## Si(110):F with one F per top Si, etch step (*Si)SiF3 + Br(g) → *Si• + SiBrF3(g) (Br• breaking the last Si-Si back bond; once the site has reacted with 2 F2), 1.25 nm² surface cell
transition-state theory on HSE06-D3(BJ)//r2SCAN+rVV10 with a ωB97M-V cluster correction results
remark: r2SCAN+rVV10 missed its lab check on barriers; a lower path may exist; semilocal DFT tends to lower or remove radicals' barriers; without the halogen atom's spin-orbit coupling
log10 of the reaction rate per free site (s⁻¹) from the gas at 1 Torr and 25 °C: -5.8
log10 of the reaction rate per free site (s⁻¹) from the gas at 1 Torr and 250 °C: -1.5
log10 of the reaction rate per free site (s⁻¹) from the gas at 1 Torr and 600 °C: 0.8

## bare Ge(001)-2×1 surface, reaction NH3(g) → NH2* + H* (dissociative adsorption; NH2 goes to the Ge atom and H to the Sn atom) at the two atoms of one dimer (bare Ge and bare Sn), 2.56 nm² surface cell
transition-state theory on HSE06-D3(BJ)//r2SCAN+rVV10 results
remark: r2SCAN+rVV10 missed its lab check on barriers
log10 of the reaction rate per free site in s⁻¹ from the gas at 1 Torr and 300 °C: -3.0
log10 of the reaction rate per free site in s⁻¹ from the gas at 1 Torr and 400 °C: -2.2
log10 of the reaction rate per free site in s⁻¹ from the gas at 1 Torr and 500 °C: -1.6
base-10 logarithm of the rate constant (s⁻¹) at 300 °C, with the adsorbed state as the initial state: -2.3
base-10 logarithm of the rate constant (s⁻¹) at 400 °C, with the adsorbed state as the initial state: -0.1
base-10 logarithm of the rate constant (s⁻¹) at 500 °C, with the adsorbed state as the initial state: 1.5

## Ge(110), with one F on each top Ge atom, etch step (*Ge)GeF3 + H(g) → *Ge• + GeHF3(g) (H• breaking the last Ge-Ge back bond; once the site has reacted with 2 F2), 1.36 nm² cell
transition-state theory on rev-vdW-DF2//r2SCAN+rVV10 results
remark: r2SCAN+rVV10 missed its lab check on barriers; a barrierless path may exist; semilocal DFT tends to lower or remove radicals' barriers
log10 of the reaction rate per free site (s⁻¹) from the gas at 1 Torr and 25 °C: 1.8
log10 of the reaction rate per free site (s⁻¹) from the gas at 1 Torr and 250 °C: 3.2
log10 of the reaction rate per free site (s⁻¹) from the gas at 1 Torr and 600 °C: 4.0

## hydroxylated monoclinic ZrO₂(1̄11) surface bearing 4.5 bridging OH per nm², reaction O-Zr(OtBu)3* + H2O → O-Zr(OH)(OtBu)2* + tBuOH (co-reactant's ligand exchange; following O-H* + Zr(OtBu)4 → O-Zr(OtBu)3* + tBuOH; the grafted Zr is bonded to two O of the surface), 1.33 nm² supercell
transition-state theory on HSE06-D3(BJ)//r2SCAN+rVV10 results
remark: r2SCAN+rVV10 missed its lab check on barriers; a higher saddle may lie on the way; the barrier may be largely the molecule's release from another site
log10 of the reaction rate per free site (s⁻¹) from the gas phase at 1 Torr and 300 °C: 2.0
log10 of the reaction rate per free site (s⁻¹) from the gas phase at 1 Torr and 400 °C: 1.9
log_10 k(100 °C) for barrier crossing by the adsorbed reactant (k in s⁻¹): -1.3
log_10 k(200 °C) for barrier crossing by the adsorbed reactant (k in s⁻¹): 1.7
log_10 k(300 °C) for barrier crossing by the adsorbed reactant (k in s⁻¹): 3.6
log_10 k(400 °C) for barrier crossing by the adsorbed reactant (k in s⁻¹): 5.0

## hydroxylated bixbyite In₂O₃(111) with 3.4 bridging OH/nm², reaction O-InCl2* + H2O → O-InCl(OH)* + HCl (co-reactant's ligand exchange; following O-H* + InCl3 → O-InCl2* + HCl; the grafted In is bonded to one O and one OH of the surface), 1.78 nm² surface cell
transition-state theory on RPBE//r2SCAN+rVV10 results
remark: r2SCAN+rVV10 missed its lab check on barriers; a higher saddle may lie on the way; the products lie above the transition state; the saddle may be that of another motion
log10 of the reaction rate per free site in s⁻¹ from the gas at 1 Torr and 200 °C: -4.6
log10 of the reaction rate per free site in s⁻¹ from the gas at 1 Torr and 300 °C: -3.1
log10 of the reaction rate per free site in s⁻¹ from the gas at 1 Torr and 400 °C: -2.1
base-10 logarithm of the rate constant (s⁻¹) at 100 °C, with the adsorbed state as the initial state: -2.0
base-10 logarithm of the rate constant (s⁻¹) at 200 °C, with the adsorbed state as the initial state: 1.5
base-10 logarithm of the rate constant (s⁻¹) at 300 °C, with the adsorbed state as the initial state: 3.8

## P-dimer-terminated (2×2)-InP(100) with a single H on every dimer, etch step *PH + HCl(g) → Cl (on 2 In) + *PH-H (HCl splitting its H-Cl bond), 1.39 nm² surface cell
transition-state theory on RPBE//r2SCAN+rVV10 results
remark: not checked against measurements
log10 of the reaction rate per free site (s⁻¹) from the gas at 1 Torr and 25 °C: -6.7
log10 of the reaction rate per free site (s⁻¹) from the gas at 1 Torr and 250 °C: -2.5
log10 of the reaction rate per free site (s⁻¹) from the gas at 1 Torr and 600 °C: -0.2

## otherwise clean AlSb(110), reaction H2(g) + Cl* → H* + HCl(g) (exchange with a surface group; the molecule's H atom bonds to the surface group's Cl atom, and the rest of the molecule stays on the surface) at a surface Al atom, a neighbouring Sb bears H, 1.61 nm² cell
transition-state theory on HSE06-D3(BJ)//r2SCAN+rVV10 results
remark: not checked against measurements
log10 of the reaction rate per free site in s⁻¹ from the gas at 1 Torr and 400 °C: -8.8
log10 of the reaction rate per free site in s⁻¹ from the gas at 1 Torr and 550 °C: -6.4
log10 of the reaction rate per free site in s⁻¹ from the gas at 1 Torr and 700 °C: -4.8

## NH₂-terminated α-cristobalite SiO₂(101) (4.9 groups per nm²), reaction N-H* + WF6 → N-WF5* + HF (first ligand exchange), 1.63 nm² supercell
transition-state theory on rev-vdW-DF2//r2SCAN+rVV10 results
remark: r2SCAN+rVV10 missed its lab check on barriers; the products lie above the transition state; the surface is metastable, as it has a lower form
log10 of the reaction rate per free site (s⁻¹) from the gas phase at 1 Torr and 100 °C: 0.5
log10 of the reaction rate per free site (s⁻¹) from the gas phase at 1 Torr and 200 °C: 0.3
log10 of the reaction rate per free site (s⁻¹) from the gas phase at 1 Torr and 300 °C: 0.2
log10 of the reaction rate per free site (s⁻¹) from the gas phase at 1 Torr and 400 °C: 0.1
log_10 k(100 °C) for barrier crossing by the adsorbed reactant (k in s⁻¹): 5.0
log_10 k(200 °C) for barrier crossing by the adsorbed reactant (k in s⁻¹): 6.5